Simulation summary

When Cr2CN [#25] is calculated with DFT-r2SCAN, the magnetization M is 0.00 μB per atom.